DFT results

formula & symmetry & method & mean distance from Ge to its 3 nearest neighbours [Å] & mean distance from Si to its 3 nearest neighbours [Å] \\
\hline
Sr4Si3GeF4 & No. 6 & HSE & 2.513 & 2.478 \\